amorphous InGaZnO4, In atom (bonded to 6 O; 3.39 Å from the defect) at an O vacancy (charge +2; the missing O was bonded to 2 In, 1 Ga and 1 Zn; nearest metals Ga at 2.1 Å, In at 2.4 Å, Zn at 2.6 Å, In at 2.8 Å and Zn at 3.2 Å) by DFT-r2SCAN (remark: not checked against measurements; a learned potential made the glass; includes a lasting rearrangement of the glass; without the cell's charged background, about 0.2 eV higher per unit of positive charge; with the core hole its sign may differ) => ΔE_B(In 1s, initial state) with respect to the pristine-film In average -0.10 eV, In 1s binding energy shift without final-state effects, relative to the same atom in the absence of the defect 0.17 eV
monoclinic HfO2, vacancy-Sn pair (V_O–Sn_Hf), at the O site with 3 Hf neighbors (average distance 2.08 Å), spin moment 1 μB in the -1 charge state and 0 μB in the -2 charge state by DFT-HSE06 (remark: the host also self-traps holes; such energies were too low in their lab check) => vertical emission energy for radiative hole capture at charge state -2 4.33 eV
Sb_2/α-cristobalite SiO2(101) with 4.9 single Si–OH groups per nm², most stable configuration found, no reaction with the surface by HSE06+D3(BJ)//r²SCAN+rVV10 (remark: the same calculation in r2SCAN+rVV10 missed its lab check) => energy per atom to break the cluster up completely into isolated adatoms on the surface 1.39 eV, E_(N−1) + E_1 − E_N (adsorbed clusters and isolated adatom) 2.77 eV, binding energy per atom relative to free atoms (positive = bound) 1.69 eV
O(2×1)/Mo(110) with threefold-hollow adsorption at θ_O = 0.5, F atom (bonded to Si; F-Si 1.57 Å; one of 2 alike) of intact adsorbed SiF4, surface coverage 0.89 nm⁻² by PBEsol ΔSCF on r²SCAN+rVV10 geometries (remark: not checked against measurements; partly dissociated, with a bond stretched by over 18%; at best metastable, as a reacted form is lower) => chemical shift of the fluorine 1s binding energy relative to fluorine bonded to silicon in SiF4 vapour, corrected by adding the work function of the adsorbate-free surface -3.26 eV